Simulation summary

HSE06 run on Ca₃Ge₀.₇₆₂Pb₀.₂₃₈O in Pm3̄m, cubic, random solid solution finished: calculated electronic band gap = 0.46 eV
r2SCAN+rVV10 run on La₂Co₃ in P3̄m1, trigonal finished: calculated electronic band gap = 0.00 eV
HSE06 run on Zn₀.₂₆₇Pb₀.₇₃₃Te in Fm3̄m, cubic, random solid solution (remark: The cell didn't keep the structure that is given, since its atoms moved up to 1.1 Å from their sites, so its values are those of a distorted form) finished: calculated electronic band gap = 1.06 eV
r2SCAN+rVV10 run on TiSb₃S₈ in R3̄m, rhombohedral finished: calculated electronic band gap = 0.00 eV
HSE06 run on Sr₂Mg₀.₇₅Ca₀.₂₅WO₆ in I4/m, tetragonal, random solid solution (remark: The cell didn't keep the structure that is given, since the atoms of one kind of site moved 0.30 Å together, so its values are those of a distorted form) finished: calculated electronic band gap = 4.54 eV
HSE06 run on InDyO₃ in Ia3̄, cubic, random solid solution (remark: 4f levels left out) finished: calculated electronic band gap = 3.83 eV
HSE06 run on CaFe₀.₅Mo₀.₅O₃ in Pnma, orthorhombic, random solid solution finished: calculated electronic band gap = 1.04 eV
HSE06 run on Ba₂Sn₀.₅Zr₀.₅O₄ in I4/mmm, tetragonal, random solid solution finished: calculated electronic band gap = 4.99 eV
r²SCAN run on Ca4GeN4 in P21/c finished: calculated electronic band gap = 1.84 eV
r2SCAN+rVV10 run on TlCl₃ in C2/m, monoclinic finished: calculated electronic band gap = 2.54 eV
HSE06 run on BaW₀.₇₅Mo₀.₂₅O₄ in I4₁/a, tetragonal, random solid solution finished: calculated electronic band gap = 5.75 eV
HSE06 run on HfTe₀.₅₁₉S₁.₄₈₁ in P3̄m1, trigonal, random solid solution finished: calculated electronic band gap = 0.96 eV
HSE06 run on V₀.₂₅Hf₀.₇₅O₂ in P2₁/c, monoclinic, random solid solution finished: calculated electronic band gap = 2.89 eV
r2SCAN+rVV10 run on Ta2PtSe2S4 in C2/m finished: calculated electronic band gap = 0.00 eV
HSE06 run on Nb₀.₁₂₅Zr₀.₈₇₅O₂ in P2₁/c, monoclinic, random solid solution finished: calculated electronic band gap = 1.80 eV
r2SCAN+rVV10 run on Ba2BS6 in P21/c finished: calculated electronic band gap = 2.46 eV